crystal  system  theory  remark  nuclear quadrupole coupling constant C_Q of ¹⁷O [MHz]
amorphous InGaZnO$_4$ generated with a cooling rate of 3 K/ps  O atom (bonded to 1 In, 1 Ga and 1 Zn; 3.21 Å from the defect) at an O vacancy (charge 0; the missing O was bonded to 1 Ga and 2 Zn; nearest metals Zn at 1.5 Å, Ga at 1.7 Å, Zn at 1.9 Å, Zn at 3.2 Å and Zn at 3.5 Å)  HSE06 on r2SCAN geometries  such values missed their lab check; a learned potential made the glass  4.83